First-principles data

Within r2SCAN-D4//ωB97X-D3(BJ), gaseous Ir(Me-amd)(cod) (name: (1,5-cyclooctadiene)(N,N'-dimethylacetamidinato)iridium) (remark: not checked against measurements; more diffuse functions might bind the anion more; the ion is at best metastable) is found to have an anion VDE of 0.37 eV.
Within r2SCAN-D4//ωB97X-D3(BJ), gaseous Ti(SH)2 (name: bis(sulfanyl)titanium) (remark: not checked against measurements; a ground state's spin is unsure; not a one-electron transition, so may not be a spectrum's first strong band) is found to have an anion VDE of 1.25 eV.
gaseous MoCp2Me2 (name: bis(cyclopentadienyl)dimethylmolybdenum) was studied in ωB97M-V//ωB97X-D3(BJ) (remark: not checked against measurements; spin-contaminated), where its anion VDE equals 1.01 eV.
gaseous BMe2(AsH3) (name: (arsine)dimethylboron) was studied in r2SCAN-D4//ωB97X-D3(BJ) (remark: not checked against measurements), where its anion vertical detachment energy (after anion rearrangement) equals 3.02 eV.
gaseous Mo(MeCp)(NO) (name: (methylcyclopentadienyl)(nitrosyl)molybdenum) was studied in B2GP-PLYP-D3(BJ)//ωB97X-D3(BJ) (remark: not checked against measurements; spin-contaminated), where its anion VDE equals 1.57 eV.
Within B2GP-PLYP-D3(BJ)//ωB97X-D3(BJ), gaseous Ir(OMe)2 (name: dimethoxoiridium) (remark: not checked against measurements) is found to have an anion VDE of 2.09 eV.
Within r2SCAN-D4//ωB97X-D3(BJ), gaseous GeMe2I2 (name: diiododimethylgermane) (remark: not checked against measurements; probably a little low, as the bonds to iodine come out too short) is found to have an anion VDE of 2.51 eV.
Within B2GP-PLYP-D3(BJ)//ωB97X-D3(BJ), gaseous n-C3F7OCF=CF2 (name: perfluoro(propyl vinyl ether)) (remark: not checked against measurements) is found to have an anion VDE of 2.50 eV.
gaseous RuF2(CO)2 (name: dicarbonyldifluororuthenium) was studied in CCSD(T)//ωB97X-D3(BJ) (remark: not checked against measurements), where its anion VDE equals 4.51 eV.
Within ωB97M-V//ωB97X-D3(BJ), gaseous AlH3(OH2) (name: aquatrihydridoaluminium) (remark: not checked against measurements; the ion is at best metastable) is found to have a vertical photodetachment energy of the anion (loosely associated fragments) of 1.34 eV.
Within B2GP-PLYP-D3(BJ)//ωB97X-D3(BJ), gaseous Ir(thd) (name: (2,2,6,6-tetramethyl-3,5-heptanedionato)iridium) (remark: not checked against measurements; a ground state's spin is unsure; spin-contaminated; lacks the spin-orbit correction) is found to have an anion VDE of 1.22 eV.
Within ωB97M-V//ωB97X-D3(BJ), gaseous CF3NF2 (name: pentafluoromethylamine) (remark: not checked against measurements; unsure, as CCSD(T) disagrees) is found to have a negative-ion vertical detachment energy (ion considerably stretched) of 4.42 eV.
gaseous WF2(OH) (name: difluoro(hydroxo)tungsten) was studied in ωB97M-V//ωB97X-D3(BJ) (remark: not checked against measurements), where its anion VDE equals 1.21 eV.
Within B2GP-PLYP-D3(BJ)//ωB97X-D3(BJ), gaseous Fe(C4H6)(CO)2 (name: (butadiene)dicarbonyliron) (remark: not checked against measurements; spin-contaminated) is found to have an anion VDE of 2.17 eV.
gaseous FeCp (name: (cyclopentadienyl)iron) was studied in r2SCAN-D4//ωB97X-D3(BJ) (remark: not checked against measurements), where its anion VDE equals 0.86 eV.
Within B2GP-PLYP-D3(BJ)//ωB97X-D3(BJ), gaseous PtH2 (name: platinum dihydride) (remark: not checked against measurements; spin-contaminated) is found to have an anion VDE of 2.01 eV.